Simulation summary

We ran r2SCAN+rVV10 on the reaction H* → H(g) (desorption of a radical) at a surface Si atom on H-saturated 4H-SiC(0001) (0.98 nm² supercell) (remark: not checked against measurements) and found that its desorption energy, ΔE_des is 3.92 eV.